ωB97M-V/SMD//B3LYP-D4 gives the aqueous cleavage of the Si-N bond of Si(NH2)2F-NHSiH3 (a cluster model of silicon nitride) by OH⁻ (6 further explicit waters, etchant at 1 mol/L, associative path) (remark: this method missed its lab check) an electronic energy of the post-reactive complex measured from the reactants at infinite separation of -122.0 kJ/mol. ωB97M-V/SMD//B3LYP-D4 predicts that OH⁻ attack on a Si(GeH3)(OH)2-GeH3 cluster representing SiGe with Si–Ge bond rupture in aqueous medium (4 added explicit waters, c(etchant) = 1 mol/L, along the associative path) (remark: this method missed its lab check) has an electronic energy of the post-reactive complex measured from the reactants at infinite separation of -170.5 kJ/mol. ωB97M-V/SMD//B3LYP-D4 gives the aqueous cleavage of the Si-O bond of Si(OH)3-OB(OH)3⁻ (a cluster model of borosilicate glass) by water (helped by NH3) (3 added explicit waters, c(etchant) = 1 mol/L, along the associative path) (remark: this method missed its lab check) an electronic energy of the post-reactive complex measured from the reactants at infinite separation of -54.5 kJ/mol. ωB97M-V/SMD//B3LYP-D4 predicts that the aqueous cleavage of the Si-N bond of Si(OH)3-NHSiH3 (a cluster model of silicon nitride) by OH⁻ (1 further explicit water, etchant at 1 mol/L, associative path) (remark: this method missed its lab check; with so few waters the separated reactants lie too high, so the etchant seems too reactive) has an electronic energy of the post-reactive complex measured from the reactants at infinite separation of -104.6 kJ/mol.